Computed values

At the PBE+D3(BJ) level, zincblende AlP (under biaxial strain of +1.6% in the (001) plane, other dimensions fixed) shows a lowest zone-center optical phonon frequency (negative if imaginary) of 429.1 cm^-1.

According to MACE-MPA-0 (machine-learned potential), LiScS<sub>2</sub> in No. 156 (at the lattice parameters of LiAlS<sub>2</sub>) has a lowest zone-center optical phonon frequency (negative if imaginary) of -52.51 cm^-1.